DFT results

CS2 in Cmce, P = 1 GPa by GW (G0W0@r2SCAN) => theoretical band-gap energy 5.42 eV
CaIn2Te4 in I422, (001) in-plane biaxial strain of -3% by HSEsol => theoretical band-gap energy 1.29 eV
V3Ru2 in P4/mmm, (110) in-plane biaxial strain of -2% by GGA-PBEsol => theoretical band-gap energy 0.00 eV
Co9AgCu2 in P-1, P-1 configuration, 50% heteroatomic pairs by HSE => theoretical band-gap energy 0.00 eV
Ta2O5 in C2/m by evGW0@r2SCAN => theoretical band-gap energy 3.81 eV [observed: Ta2O5 (phase not stated): band gap 4.0 eV (approximate)]
C10H8N2Se2 in P21/c by HSE06+D3(BJ) => theoretical band-gap energy 3.10 eV
PdNiAu6 in I4/mmm by vdW-DF3-opt1 => theoretical band-gap energy 0.00 eV
Hf6ZrTiN2 in I4/mmm by r²SCAN => theoretical band-gap energy 0.00 eV